Computed values

With WC, we obtain for a neutral N vacancy defect (Vac$_{\mathrm{N}}$) (next to 3 Ta and 3 W) in W$_2$TaN$_3$ (space group No. 187) (24-atom supercell) a density of states within about 0.4 eV of the Fermi level of 0.391 states/eV per atom.